DFT-LDA gives TiCoSi (space group Pnma) a D(E) averaged from about 0.4 eV below to about 0.4 eV above E_F of 0.769 states/eV per atom.
DFT (PBEsol) predicts that V2AlC MAX phase has a D(E) averaged from about 0.4 eV below to about 0.4 eV above E_F of 0.545 states/eV per atom.
DFT-LDA gives a sheet of Sb2STe2 (space group R3m) (2 layers) (remark: doubtful) an IP of 4.49 eV.
PET-OMat-S (machine-learned potential) predicts that the Sc2AlAs3 (001) surface (space group Immm) (film 11.5 angstroms in thickness) has a surface energy per unit area of 1.01 J/m2.